Computed values

Task: estimate the DD-PBE0 on HSE06 geometries result for an Y-for-Zr substitution (Y_Zr) in zircon (ZrSiO4) (charge +1, spin 1, about C1 symmetry, nucleus: Y with 8 O at 2.20 to 2.61 Å, part of the defect, 2.61 Å from the atom with the most spin) (remark: the isotropic part lacks core polarization).
Answer: ⁸⁹Y isotropic hyperfine coupling constant 1.32 MHz and anisotropic ⁸⁹Y hyperfine parameter b (A∥ = a + 2b) 0.48 MHz

Task: estimate the PBEsol on HSE06 geometries result for Au on a lattice site neighboring a Na interstitial (Au_Si–Na_i) in diamond cubic silicon (Fd-3m) (charge -1, spin 1/2, about C1 symmetry, nucleus: Si with 3 Si at 2.34 to 2.42 Å, 1 Au at 2.50 Å and 1 Na at 2.77 Å, with the most spin).
Answer: Voronoi spin population of the atom 0.206 electrons

Task: estimate the HISS result for a Ta-for-Al substitution (Ta_Al) in corundum (alumina) (spin magnetic moments of 0 and 1 μB in charge states +2 and +1, respectively).
Answer: mass-weighted displacement ΔQ between charge states +2 and +1 1.19 amu^½ Å and maximum atomic displacement between charge states +2 and +1 0.11 Å

Task: estimate the HSE06 result for a H-for-P substitution (H_P) in InAl3P4 (P-43m) (ordered alloy, chemical potentials referenced to the elemental phases) (remark: not checked against measurements).
Answer: formation energy with the Fermi level at midgap 3.40 eV, thermodynamically stable charge state at E_F = E_VBM + E_g/2 0.00 e, defect formation energy ΔH_D,q (q = +2, E_F = E_V) 1.44 eV, defect formation energy ΔH_D,q (q = 0, E_F = E_V) 3.40 eV, defect formation energy ΔH_D,q (q = -1, E_F = E_V) 5.51 eV and defect formation energy ΔH_D,q (q = -2, E_F = E_V) 7.81 eV

Q: What does optB88-vdW on rev-vdW-DF2 geometries give for an ordered monolayer of the carboxylic acid C19H38O2 (R-COOH → RCOO* + ½ H2, R = octadecyl) on bare WC(0001), ending in W (remark: not checked against measurements; a small difference, which magnifies errors; at one density or more, a carboxylate has bent over, and binds through its carbon too)?
A: The grafting energy per additional molecule between grafting densities of 3.90 and 4.55 nm⁻² (negative = favourable) is -4.4 eV and the grafting energy per additional molecule between grafting densities of 4.55 and 5.47 nm⁻² (negative = favourable) is -4.8 eV.

Task: estimate the r2SCAN+rVV10 result for a bilayer of GaSe-type GaInSe2 (Se-Ga-In-Se from the bottom) on ZrSe2 sliding from AbC AbbA to AbC BccB stacking (bottom-up stacking notation, uppercase anions, strained into a commensurate 1×1 cell) (remark: not checked against measurements; the shear stress is rough).
Answer: peak interlayer shear stress (out of AbC AbbA stacking) 393 MPa

Task: estimate the DD-r2SCAN result for a Co-for-Y substitution (Co_Y) in C-type yttrium oxide (Y site surrounded by 6 O atoms averaging 2.28 Å away, m_tot(q = +2) = 6 μB, m_tot(q = +1) = 5 μB, q = +1 not in its ground-state configuration) (remark: the same atoms are lower as another defect; the spin is unsure; a lower electronic state was found; the host also self-traps holes; such values missed their lab check).
Answer: photon energy of vertical emission on hole capture at charge +1, if radiative 0.18 eV and vertical photoionization energy for hole emission from charge state +2 2.73 eV

Task: estimate the harmonic transition-state theory on optB88-vdW//rev-vdW-DF2 result for the reaction Ru(EtCp)2* → Ru(cyclo[C(CH2CH3)CCHCHCH])(EtCp)* + H* on Ru(10-15) precovered with 1.2 (EtCp) per nm² (lateral cell area: 1.69 nm²) (remark: the same calculation in rev-vdW-DF2 missed its lab check on clean surfaces' barriers; an adsorbate's ring lies on the surface, and has nearly left its metal; an adsorbed state may be short-lived; may be too fast, as any rise to the separated fragments isn't counted).
Answer: log10 k_fwd (s⁻¹) at 200 °C 7.9, log10 k_fwd (s⁻¹) at 300 °C 8.7 and log10 k_fwd (s⁻¹) at 400 °C 9.3

Task: estimate the r2SCAN result for the Ru-O pair (Ru on Cu's site and interstitial O) in CuAl2 (I4/mcm) (θ phase structure, 96-site supercell, 5.71 Å apart, sharing no host neighbours, O beside 4 Al).
Answer: change in total relaxation volume on association of the two defects 0.3 Å^3, maximum host-atom displacement 0.23 Å, Ru Bader charge -3.91 e, d_min(Ru-Cu) 2.50 Å, distance of the ruthenium atom from its nominal lattice position 0.02 Å and O Bader charge -1.83 e

Task: estimate the HSE06 on r2SCAN+rVV10 geometries result for Al_Hf–V_O at the head-to-tail 90° (011) DW in o-HfO2 (Pca21) (a twin that exchanges b and c, by the operation (a,c,b), charge +1, defect at (0.5, 0, 0.5) and (0.25, -0.25, 0.75) of the non-polar parent's cell, 3-fold O site, one defect per 74 Å² of wall, wall moving with oxygen staying in its cation tetrahedron) (remark: not checked against measurements).
Answer: activation energy for motion of an equal area of pristine domain wall 0.060 eV

Task: estimate the transition-state theory on PBE0-D3(BJ) on r2SCAN+rVV10 geometries result for one Kr atom in amorphous LaAlO3 (remark: not checked against measurements; a learned potential made the glass; uncertain by an order of magnitude or more; a real film may be far more permeable; in some cells a lower path may be missing, or what the saddle joins is unconfirmed, or the barrier is only a lower bound for its path).
Answer: log10 P (P in mol m⁻¹ s⁻¹ Pa⁻¹, dilute gas, 25 °C, median of 5 cells) -89.3, log10 P (P in mol m⁻¹ s⁻¹ Pa⁻¹, dilute gas, 200 °C, median of 5 cells) -61.7 and log10 P (P in mol m⁻¹ s⁻¹ Pa⁻¹, dilute gas, 400 °C, median of 5 cells) -47.8

Task: estimate the B3LYP-D4/C-PCM result for the aqueous cleavage of the Ti-O bond of Ti(OH)F2-OTi(OH)3 (a cluster model of TiO2) by OH⁻ (3 further explicit waters, etchant at 1 mol/L, hydrolysis) (remark: this method missed its lab check; the metal has fewer neighbors than in many solids, so may react far more easily than its film; the metal may hold too few waters; ωB97M-V's barriers on metals are below measured ones; forms with a further bridge, which can be much lower, were left out).
Answer: Gibbs energy change at 25 °C on going from the structure at the foot of the ωB97M-V barrier to the one at its top 46.6 kJ/mol

Q: What does r2SCAN+rVV10 give for lanthanum-doped ZrO2, antipolar orthorhombic phase (Pbca), 6.25% of cation sites doped, 1.56% of oxygen sites vacant as compensation (-3% biaxial strain relative to the polar phase's (001) plane, lowest-energy orientation for this phase, one Zr30La2O63 SQS cell) (remark: not checked against measurements)?
A: The shortest edge length of the pseudo-cubic unit cell is 4.934 Å, the second-longest pseudocubic lattice parameter is 5.141 Å and the longest pseudocubic lattice parameter is 5.338 Å.

Task: estimate the PBEsol ΔSCF on r2SCAN+rVV10 geometries result for a C atom (bonded to H, 2 C and Ru, and to Si of the surface) of intact adsorbed (benzene)(1,3-cyclohexadiene)ruthenium on dried amorphous SiO2 surface with strained, exposed Si and a free OH density of 1.4 nm⁻² (0.69 nm⁻² coverage) (remark: its lab check passed, but had no case like this; one small patch, and a learned potential made the glass; the surface is metastable, as it has a lower form).
Answer: C 1s BE (vs. E_vac of the adsorbate-free surface, one-point calibration to experiment) 291.20 eV

Q: What does B3LYP-D4/C-PCM give for the first intermediate in the aqueous cleavage of the Ti-N bond of Ti(OH)3-NH2 (a cluster model of the oxidised surface of a nitride of Ti) by HF2⁻ (3 further explicit waters, etchant at 1 mol/L, a path on which the metal first binds the new group; at this point: with the bond whole and a new group other than water on the metal)?
A: The angle between the newly formed bond and the leaving-group bond is 86 deg.

Q: What does optB88-vdW//rev-vdW-DF2 give for the loss of one H atom from adsorbed HCOOH to the Rh(211) surface, leaving COOH* and H*, at a chlorine precoverage of 5.6 atoms per nm² (lateral cell area: 1.07 nm²) (remark: the same calculation in rev-vdW-DF2 missed its lab check on clean surfaces' barriers; the barrier may be too high, as the path starts above the reactants' lowest state; any barrier to entering the layer is left out)?
A: The apparent activation barrier, referenced to the gas-phase reactant is 0.04 eV.

Task: estimate the transition-state theory with Eckart tunneling on CCSD(T)//ωB97X-D3(BJ) result for the protonolysis reaction TiI4(g) + PH3(g) → Ti(PH2)I3(g) + HI(g) (remark: the same calculation in ωB97M-V missed its lab check on rates; its basis overbinds saddles with such heavy atoms, so the barrier is probably too low).
Answer: log₁₀ of the rate coefficient in cm³ molecule⁻¹ s⁻¹ at 100 °C in the high-pressure limit -33.8, log₁₀ of the rate coefficient in cm³ molecule⁻¹ s⁻¹ at 200 °C in the high-pressure limit -29.3, log₁₀ of the rate coefficient in cm³ molecule⁻¹ s⁻¹ at 300 °C in the high-pressure limit -26.3 and log₁₀ of the rate coefficient in cm³ molecule⁻¹ s⁻¹ at 400 °C in the high-pressure limit -24.2

Task: estimate the r2SCAN result for Ge on La's site next to a vacancy of O in hexagonal La2O3 (P-3m1) (charge +1, on the O site with 4 La at 2.37 to 2.45 Å, atom: Ge with 3 O at 1.90 to 1.92 Å, part of the defect).
Answer: ground-state partial charge on germanium from Bader analysis 1.22 e

Task: estimate the r2SCAN result for diffusion of interstitial F in ditungsten carbide (P-31m) (remark: not checked against measurements; reaching this path from the most stable site may cost more).
Answer: energy barrier to diffusion parallel to the (001) plane uncorrected for zero-point vibrations 1.33 eV and (001) in-plane migration barrier with zero-point correction 1.33 eV

Task: estimate the r2SCAN result for substitutional F on the O site in amorphous In-Ga-O (In:Ga = 1:2) (at the oxygen site whose three bonds to gallium measured 1.86, 1.87 and 2.06 Å before defect formation) (remark: a learned potential made the glass; not checked against measurements; one site in one model).
Answer: Fermi level, counted upwards from the conduction band minimum, at which the ion takes two electrons and parts into a neutral O vacancy and a distant ion (charge +1) 0.95 eV

Q: What does transition-state theory with Eckart tunneling on PBE0-D3(BJ)//ωB97X-D3(BJ) (ωB97X-V for some structures) give for WF6 + In(CH3)3 → W(CH3)F5 + In(CH3)2F (gas-phase ligand exchange) (remark: not checked against measurements)?
A: The log₁₀ of the rate coefficient in cm³ molecule⁻¹ s⁻¹ at 100 °C in the high-pressure limit is -23.4, the log₁₀ of the rate coefficient in cm³ molecule⁻¹ s⁻¹ at 200 °C in the high-pressure limit is -21.7, the log₁₀ of the rate coefficient in cm³ molecule⁻¹ s⁻¹ at 300 °C in the high-pressure limit is -20.6 and the log₁₀ of the rate coefficient in cm³ molecule⁻¹ s⁻¹ at 400 °C in the high-pressure limit is -19.8.

Task: estimate the r2SCAN ΔSCF on HSE06 geometries result for the mean line of the regular O atoms inside the amorphous SiO2 on the channel's lower face in a stack of HfO2/SiO2 on strained Si0.5Ge0.5(001) lattice-matched in plane to Si (remark: one small model of the interface; the alloy is an ordered stand-in; includes this model's interface dipole).
Answer: O 1s BE referenced to the Si0.5Ge0.5 VBM (calibrated to a single experimental peak) 532.78 eV

Task: estimate the HSE06 on r2SCAN geometries result for iridium interstitial in amorphous SrTiO3 (defect charge +3, E_F at mid-gap, mean over cells (lowest-energy site in each)) (remark: not checked against measurements; a learned potential made the glass).
Answer: solution energy relative to a free iridium atom -4.24 eV

Task: estimate the r2SCAN result for a Zn atom (bonded to 4 O; 2.35 Å from the defect) at interstitial H (charge +1; as a hydroxyl; nearest metals Ga at 2.3 Å, Ga at 2.3 Å, Zn at 2.4 Å, Ga at 2.7 Å and Zn at 3.0 Å) in amorphous oxide of Ga and Zn in the atomic ratio 1:1 (remark: not checked against measurements; a learned potential made the glass; includes a lasting rearrangement of the glass; without the cell's charged background, about 0.2 eV higher per unit of positive charge; with the core hole its sign may differ).
Answer: initial-state contribution to the Zn 1s binding energy shift from the average over Zn atoms in the defect-free film 0.11 eV and initial-state ΔBE(Zn 1s) vs. the same atom without the defect 0.13 eV

Q: What does HSE06 on r2SCAN geometries give for an O atom (bonded to 2 In and 1 Zn; 3.49 Å from the defect) at interstitial H (charge -1; as H on metal; nearest metals In at 1.8 Å, Zn at 2.0 Å, In at 2.6 Å, Ga at 3.0 Å and Ga at 3.2 Å) in amorphous In-Ga-Zn-O (In:Ga:Zn = 4:1:1) (remark: such values missed their lab check; a learned potential made the glass; usually not the lowest form at this charge)?
A: The ¹⁷O quadrupole coupling constant (C_Q) is 5.82 MHz.

Q: What does r2SCAN give for an O atom (bonded to 4 In; 3.92 Å from the defect) at an O vacancy holding one H (charge +1; as H on metal; the missing O was bonded to 1 In and 3 Zn; nearest metals Zn at 2.0 Å, In at 2.2 Å, Zn at 2.3 Å, In at 3.0 Å and Zn at 3.1 Å) in amorphous oxide of In and Zn in the atomic ratio 1:1 (remark: such values missed their lab check; a learned potential made the glass; includes a lasting rearrangement of the glass)?
A: The ¹⁷O quadrupole coupling constant (C_Q) is -1.98 MHz and the electric-field-gradient (EFG) asymmetry η is 0.73.

Task: estimate the RPBE on r2SCAN+rVV10 geometries result for the Mo/o-ZrO2/Mo stack in short circuit ((001)-oriented Pca2_1 film, (110)-oriented metal) (8 cation planes thick, bcc Mo strained to fit the film, abrupt single-domain model, polarization counted from cubic fluorite, with 1/2 O added and 1/2 H added for each outermost cation at its top interface, at the top electrode) (remark: the same calculation in r2SCAN+rVV10 missed its lab check; includes any change in the interface's bonding).
Answer: change in electron Schottky barrier height on polarization reversal (P away from minus toward the electrode) -0.10 eV

Q: What does r2SCAN on HSE06 geometries give for a B-for-Si substitution neighboring a Ge-for-Si substitution (B_Si–Ge_Si) in beta-silicon nitride (q = 0, S = 1/2, approximate Cs symmetry)?
A: The net unpaired spin on all boron atoms combined is -0.01 electrons, the net unpaired spin on all germanium atoms combined is -0.01 electrons, the net unpaired spin on all nitrogen atoms combined is 1.02 electrons and the net unpaired spin on all silicon atoms combined is 0.00 electrons.

Task: estimate the RPBE + harmonic transition-state theory on rescaled r2SCAN geometries and vibrations result for diffusion of interstitial F in TiTaN2 (I41/amd) (approximately isotropic, value for the fastest direction) (remark: not checked against measurements; the real crystal is probably full of vacancies, unlike this ideal one; most of the impurity would be trapped at vacancies, so a measured diffusivity would be lower).
Answer: common logarithm of the diffusion constant in m² s⁻¹ at 100 °C -19.0, common logarithm of the diffusion constant in m² s⁻¹ at 400 °C -13.5, common logarithm of the diffusion constant in m² s⁻¹ at 800 °C -11.0, activation energy for diffusion from the Arrhenius slope at 400 °C 0.90 eV and log10 D_0 (D_0 in m²/s, T = 400 °C) -6.8

Task: estimate the r2SCAN result for heavily Hf-doped In2O3 (Ia-3) with 1.56% substitution on the In sublattice (4.8×10²⁰ cm⁻³) (r2SCAN cell dimensions of the dopant-free crystal, periodic neutral dopants on 6-coordinate sites with O ligands, local point group 2, spin-orbit effects excluded) (remark: not checked against measurements; another form is close in energy, and other methods may prefer it).
Answer: ε_F − ε_c 0.830 eV

Q: What does rev-vdW-DF2 give for B in place of one Ta atom 3.3 Å below the N-terminated ε-TaN(10-11) surface (B relaxes off the site)?
A: The nearest-neighbor B–Ta distance is 2.32 Å.

Task: estimate the DD-RSH-CAM result for a C-for-Al substitution (C_Al) in luzonite Ga3AlAs4 (P-43m) (ordered alloy) (remark: this method missed its lab check).
Answer: maximum stable charge state 1 e and lowest charge state that is stable -1 e